Simulation summary

r2SCAN gives In3Ag2Co2Sb3 (P3m1, trigonal) (-1.2% [1-100] uniaxial strain) a unit-cell edge length a of 4.167 Å, a cell parameter along the c axis of 14.01 Å, a volumetric mass density of 8.159 g/cm³, a mean nearest-neighbour distance of 2.664 Å, a min. In–1NN distance of 2.630 Å and a largest In–ligand distance in the first coordination shell of 3.142 Å.